Compound & Space group & Functional & Remark & Result \\
\hline
LaSc$_{2}$CrTe$_{6}$ & Cmc2$_{1}$ & r²SCAN & - & position of the strongest infrared absorption line 186 cm⁻¹; integrated intensity of the strongest infrared band 1347 km/mol per formula unit; volume-normalized sum of all IR mode intensities 10.99 km/mol per Å³; ratio of strongest-line to total infrared intensity (I$_{max}$/I$_{tot}$) 37 %; maximum zone-center phonon frequency without the nonanalytic correction 246 cm⁻¹ \\
Bi$_{4}$MgS$_{7}$ & P-3m1 & r2SCAN+rVV10 & - & position of the strongest infrared absorption line 122 cm⁻¹; integrated intensity of the strongest infrared band 3409 km/mol per formula unit; volume-normalized sum of all IR mode intensities 30.59 km/mol per Å³; ratio of strongest-line to total infrared intensity (I$_{max}$/I$_{tot}$) 37 %; maximum zone-center phonon frequency without the nonanalytic correction 308 cm⁻¹ \\
Na2ZnF4 & Pbam & r²SCAN & - & position of the strongest infrared absorption line 252 cm⁻¹; integrated intensity of the strongest infrared band 418 km/mol per formula unit; volume-normalized sum of all IR mode intensities 14.09 km/mol per Å³; ratio of strongest-line to total infrared intensity (I$_{max}$/I$_{tot}$) 36 %; maximum zone-center phonon frequency without the nonanalytic correction 451 cm⁻¹ \\
pyrite-type MgSe2 & Pa-3 & r²SCAN & with a line 82% as strong at 246 cm⁻¹ & position of the strongest infrared absorption line 233 cm⁻¹ \\
NaCoPtO$_{4}$ & Imma & r²SCAN & - & position of the strongest infrared absorption line 547 cm⁻¹; integrated intensity of the strongest infrared band 1067 km/mol per formula unit; volume-normalized sum of all IR mode intensities 39.84 km/mol per Å³; ratio of strongest-line to total infrared intensity (I$_{max}$/I$_{tot}$) 34 %; maximum zone-center phonon frequency without the nonanalytic correction 656 cm⁻¹ \\